DFT results

compound, system, method, remark, isotropic component of the tin-119 hyperfine tensor [MHz], anisotropic ¹¹⁹Sn hyperfine coupling constant b (A∥ = a + 2b) [MHz]
rutile stannic oxide, "S incorporated on the O sublattice, charge +1, spin 1/2, about C2v symmetry, nucleus: Sn with 6 O at 2.03 to 2.07 Å, 4.84 Å from the atom with the most spin", PBEsol on HSE06 geometries, this charge is never the stable one; the isotropic part lacks core polarization, 16.5, 0.25